LaRuIn5 in P4/mmm, neutral La-on-In antisite (11-fold site), 28-atom cell by r2SCAN+SOC → DOS within ~0.4 eV of E_F 0.433 states/eV per atom
monoclinic MgIrZn in C2/m by hybrid DFT (HSE06) → DOS within ~0.4 eV of E_F 0.401 states/eV per atom
Zr4SnS8 in R-3m by DFT (r2SCAN) → DOS within ~0.4 eV of E_F 0.390 states/eV per atom
cubic Ti₃Pt in Pm3̄n by r2SCAN+SOC → DOS within ~0.4 eV of E_F 1.168 states/eV per atom
La2NiAgZn in P21/m by hybrid DFT (HSE06) → DOS within ~0.4 eV of E_F 0.618 states/eV per atom, VRH shear modulus G 12.21 GPa, Young's modulus (Voigt–Reuss–Hill average) 33.97 GPa, Voigt-Reuss-Hill Poisson ratio ν_VRH 0.391
D019 Ti₃In in P6₃/mmc, Na-on-Ti substitution, 5.56% Na by DFT (r2SCAN) → DOS within ~0.4 eV of E_F 1.158 states/eV per atom
orthorhombic La₆Pd₁₂PtZn₄ in Amm2, middle pair by hybrid DFT (HSE06) → DOS within ~0.4 eV of E_F 0.323 states/eV per atom
tetragonal La₂Ni₄GeSi₃ in P4̄m2, neutral Si-site vacancy (4-fold site), 30-atom cell by DFT (r2SCAN) → DOS within ~0.4 eV of E_F 0.662 states/eV per atom
Ba2IrAl in R3m by DFT (r2SCAN) → DOS within ~0.4 eV of E_F 0.891 states/eV per atom
monoclinic Ti₄CoPt₃Si₄ in Pm, Ni-on-Pt substitution (site 2 of 3), 1 in 6 by DFT (r2SCAN) → DOS within ~0.4 eV of E_F 0.540 states/eV per atom
triclinic Al₅Ga₃P₄As₄ in P1 by DFT (PBEsol) → DOS within ~0.4 eV of E_F 0.315 states/eV per atom, max. Γ phonon freq. (computed cell) 347.3 1/cm, energy relative to the composition-weighted average of Al₂PAs and Ga₂PAs in their C2/m forms 17.45 meV/atom
monoclinic AgCu₂ in Cm, Fe-on-Cu substitution (site 3 of 6), 1 in 24 by DFT (r2SCAN) → DOS within ~0.4 eV of E_F 0.320 states/eV per atom, near-E_F spin polarization -11.74 %, net spin magnetization integrated over the cell 3.068 μ_B, largest on-site spin moment 3.111 μ_B
hexagonal Ti₅Ge₃ in P6₃/mcm, Na-on-Ti substitution (8-fold site), 1 in 20 by TM → DOS within ~0.4 eV of E_F 0.752 states/eV per atom
YTiPt in P-62m by DFT (r2SCAN) → DOS within ~0.4 eV of E_F 0.932 states/eV per atom
tetragonal ScRhCu₂ in P4/mmm, neutral Sc-site vacancy, 32-atom cell by HSE12s → DOS within ~0.4 eV of E_F 0.186 states/eV per atom
orthorhombic Co₅RuGe₂Si in Amm2 by r2SCAN+rVV10 → DOS within ~0.4 eV of E_F 0.739 states/eV per atom, near-E_F spin polarization -62.34 %, largest on-site spin moment 1.576 μ_B, energy relative to the composition-weighted average of Ru₆Ge₂Si and Co₆Ge₂Si in their P6̄2m forms -15.88 meV/atom